Computed values

We ran r2SCAN+rVV10 on TiGeO4 (Cmmm) and found that its crystallographic density D_x is 5.20 g/cm^3, its formation energy with respect to competing phases is 13 meV per atom and its crystal binding energy relative to isolated atoms is 6.02 eV atom⁻¹. When B2OS2 (P63/mmc) is calculated with rev-vdW-DF2, the crystallographic density D_x is 2.62 g/cm^3 and the formation energy with respect to competing phases is 4 meV per atom. We ran r2SCAN on Ca2Mg3In (R-3m) and found that its crystallographic density D_x is 2.73 g/cm^3, its formation energy with respect to competing phases is 18 meV per atom, its crystal binding energy relative to isolated atoms is 2.22 eV atom⁻¹ and its N(E_F) is 0.59 per eV per atom. We ran r2SCAN+rVV10 on Mg7Cs4Sb14 (P23) and found that its crystallographic density D_x is 4.57 g/cm^3 and its crystal binding energy relative to isolated atoms is 2.57 eV atom⁻¹. When ScSbO4 (Cmmm) is calculated with r2SCAN, the crystallographic density D_x is 5.38 g/cm^3, the formation energy with respect to competing phases is -83 meV per atom and the crystal binding energy relative to isolated atoms is 5.54 eV atom⁻¹. We ran vdW-DF-cx on Mo3N2 (Fddd) and found that its crystallographic density D_x is 9.51 g/cm^3, its formation energy with respect to competing phases is 52 meV per atom and its N(E_F) is 0.36 per eV per atom. When Bi2Au3Lu3Sb2 (I213) is calculated with r2SCAN+rVV10, the crystallographic density D_x is 12.36 g/cm^3, the formation energy with respect to competing phases is 77 meV per atom and the crystal binding energy relative to isolated atoms is 4.30 eV atom⁻¹. We ran PBEsol on Re2CoGaGe4 (Pnn2) and found that its crystallographic density D_x is 11.26 g/cm^3, its formation energy with respect to competing phases is 22 meV per atom and its N(E_F) is 0.08 per eV per atom. When CaYbCdSb2 (Cmc21) is calculated with r2SCAN+rVV10, the crystallographic density D_x is 6.62 g/cm^3, the formation energy with respect to competing phases is 29 meV per atom and the crystal binding energy relative to isolated atoms is 3.20 eV atom⁻¹. When TcHf2B2 (P4/mbm) is calculated with r2SCAN, the crystallographic density D_x is 12.24 g/cm^3, the formation energy with respect to competing phases is -24 meV per atom, the crystal binding energy relative to isolated atoms is 7.14 eV atom⁻¹ and the N(E_F) is 0.23 per eV per atom. We ran r2SCAN on ZnHgRbF6 (F-43m) and found that its crystallographic density D_x is 5.32 g/cm^3, its formation energy with respect to competing phases is 40 meV per atom, its crystal binding energy relative to isolated atoms is 2.99 eV atom⁻¹ and its N(E_F) is 0.28 per eV per atom. We ran r2SCAN+rVV10 on ordered In0.4Al0.6Sb (I-4m2) and found that its crystallographic density D_x is 4.88 g/cm^3, its formation energy with respect to competing phases is 8 meV per atom and its crystal binding energy relative to isolated atoms is 3.27 eV atom⁻¹.